Calculated properties

Crystal	Symmetry	Functional	Remark	Electronic density of states near the Fermi level (within about 0.2 eV) [states/eV per atom]	⟨vF⟩ [10⁵ m/s]	Spin polarization around the Fermi energy [%]	Highest spin moment of any atom [μB]
FeZnO2	P-6m2	vdW-DF-cx	not the ground state	0.751	1.682	-96.38	3.632